DFT results

Zr diffusion along the Σ9 (221)[1-10] symmetric tilt grain boundary in fcc Cu
functional: RPBE
remark: the same calculation in r2SCAN missed its lab check
E<sub>segr</sub> vs the solute in its ground-state site in bulk Cu (<0 = bound): -0.72 eV

H diffusion along the coincidence interface of Cu(111) with Ru(0001), matched at 13:12 surface cells, rotated by 16.1°, Ru strained by -2.7% and -2.7%
functional: RPBE
remark: the same calculation in r2SCAN missed its lab check; an idealized interface
E<sub>segr</sub> vs the solute in its ground-state site in bulk Cu (<0 = bound): -0.39 eV